Formula & System & Theory & Remark & Result \\
\hline
bare (100) face of TiN & reaction PhSH → SPh* + H* (by S-H scission, with the H going to the surface's N; PhSH = benzenethiol), A = 1.16 nm² per cell & RPBE//r²SCAN+rVV10 & r2SCAN+rVV10 missed its lab check on barriers & activation barrier (from the adsorbed state) 0.20 eV; transition-state energy (relative to the separated reactants) 0.51 eV \\
amorphous SiO2 surface bearing 1.4 free OH groups per square nanometer & etch step (*O)3Si(OH) + HF(g) + HF(g) → (*O)2SiF(OH) + *OH + HF(g) (HF breaking the Si-O back bond, with a second HF as the proton's relay), initial d(Si-O) = 1.62, 1.63, 1.65, 1.66 Å at the reacting Si, 1.66 Å bond broken, cell area 1.45 nm² & rev-vdW-DF2//r²SCAN+rVV10 & r2SCAN+rVV10 missed its lab check on barriers; a higher saddle may lie on the way; a lower adsorbed state, with the proton already passed, may exist; one patch of a glass that a learned potential made; one site of one small amorphous model; the surface is metastable, as it has a lower form & activation barrier (from the adsorbed state) 0.90 eV \\
(2×1)-reconstructed Si(100) with OH/H-capped dimers (one of each per dimer), every OH on the same side of the row & etch step (*Si)2(*SiH)Si(OH) + HF(g) → (*Si)(*SiH)SiF(OH) + *SiH (HF breaking the Si-Si back bond), surface area of 1.18 nm² per cell & rev-vdW-DF2//r²SCAN+rVV10 & r2SCAN+rVV10 missed its lab check on barriers & activation barrier (from the adsorbed state) 1.70 eV; transition-state energy (relative to the separated reactants) 1.01 eV; reverse barrier 1.78 eV \\
(100) surface of Si0.5Ge0.5 in the 2×1 reconstruction with one H at each end of every dimer & etch step (*Ge)(*Si)SiF2 + HF(g) → (*Ge)SiF3 + *SiH (HF breaking the Si-Si back bond; once the site has reacted with 1 HF), at the Si that starts bonded to F at 1.60, F at 1.61, Si at 2.35 and Ge at 2.39 Å, whose 2.35 Å bond breaks, 1.22 nm² cell & HSE06-D3(BJ)//r²SCAN+rVV10 & r2SCAN+rVV10 missed its lab check on barriers; one random arrangement of the alloy & activation barrier (from the adsorbed state) 1.68 eV; transition-state energy (relative to the separated reactants) 1.42 eV; reverse barrier 2.52 eV \\
non-crystalline HfO2 with 6.7 surface OH groups per square nanometer & reaction OH* + PhPO3H2 → C6H6O3P* + H2O (with further changes of bonds; PhPO3H2 = phenylphosphonic acid), A = 1.19 nm² per cell & r²SCAN+rVV10 & this method missed its lab check on barriers; one patch of a glass that a learned potential made & activation barrier (from the adsorbed state) 0.10 eV; transition-state energy (relative to the separated reactants) -2.02 eV \\
amorphous Si3N4 with 4.3 NH2 and 4.3 NH per nm² & reaction NH2* + Si(nBu)(OH)3 → C4H11O3Si* + NH3 (Si(nBu)(OH)3 = butyltrihydroxysilane), 1.16 nm² cell & optB88-vdW//r²SCAN+rVV10 & r2SCAN+rVV10 missed its lab check on barriers; its edge-sharing tetrahedra may be unusually reactive; one patch of a glass that a learned potential made; the slab has a lower form & activation barrier (from the adsorbed state) 1.07 eV; transition-state energy (relative to the separated reactants) -0.47 eV \\
clean Ge(111)-(2×2) with adatoms & reaction SiH3CH3(g) → SiH2CH3* + H* (dissociative adsorption; SiH2CH3 goes to the Ge rest atom and H to the Ge adatom) at an adatom and the nearest rest atom (bare Ge and bare Ge), A = 1.66 nm² per surface cell & HSE06-D3(BJ)//r²SCAN+rVV10 & r2SCAN+rVV10 missed its lab check on barriers; a lower path may exist & activation barrier (from the adsorbed state) 0.78 eV; transition-state energy (relative to the separated reactants) 0.38 eV; reverse barrier 1.57 eV; overall barrier (largest rise from any state to a later one) 0.78 eV \\
otherwise clean Si(001)-2×1 with one Sb atom substituted at the nearest equivalent top-layer site that is not bonded to the site & reaction Cl* + H* → HCl(g) (recombinative desorption) at the two atoms of one dimer (Si-Cl and Si-H), A = 2.36 nm² per surface cell & HSE06-D3(BJ)//r²SCAN+rVV10 & r2SCAN+rVV10 missed its lab check on barriers; the saddle may be that of another motion & activation barrier 2.60 eV; reverse barrier (from the adsorbed products) 0.03 eV; overall barrier (largest rise from any state to a later one, desorption included) 2.92 eV \\
non-crystalline Ta2O5 with 4.7 surface OH per nm² & reaction O-H* + TiCl4 → O-TiCl3* + HCl (first ligand exchange), A = 1.27 nm² per surface cell & rev-vdW-DF2//r²SCAN+rVV10 & r2SCAN+rVV10 missed its lab check on barriers; a lower path may exist; one patch of a glass that a learned potential made & activation barrier (from the adsorbed state) 0.55 eV; transition-state energy (relative to the separated reactants) -0.45 eV; reverse barrier (from the adsorbed products) 0.55 eV; overall barrier (largest rise from any state to a later one, desorption included) 0.55 eV \\
chlorinated rutile TiO2(110) (2.6 terminal Cl/nm², 2.6 bridging Cl/nm²) & etch step *TiCl2 + *O + HF(g) + H2O(g) → *TiCl2-F + *O-H + H2O(g) (HF splitting its H-F bond over TiCl2 and O, with H2O as the proton's relay), initial bond lengths of one Ti at the site: Ti–O 1.83, 1.84, 1.96, 2.01 Å and Ti–Cl 2.47, 2.50 Å, 1.15 nm² cell & RPBE//r²SCAN+rVV10 & not checked against measurements; a barrierless path may exist; a higher saddle may lie on the way; includes the strain of a crowded layer; sensitive to the slab's thickness; the barrier may be largely the molecule's release from another site; the saddle covers only a later part of the step & activation barrier (from the adsorbed state) 0.78 eV; transition-state energy (relative to the separated reactants) 0.13 eV \\
amorphous Al2O3 with 7.2 OH per nm², carrying the product of Mo(C6H6)2 → Mo(C6H6)* + C6H6 & reaction Mo(C6H6)* + H2 → MoH(C6H6)* + H* (with that H on an atom that held the fragment), 1.11 nm² cell & r²SCAN+rVV10 & not checked against measurements; a lower path may exist; one patch of a glass that a learned potential made; the precursor's own reaction is doubtful; the saddle may be that of another motion; the slab has a lower form & activation barrier (from the adsorbed state) 2.16 eV; transition-state energy (relative to the separated reactants) 1.76 eV \\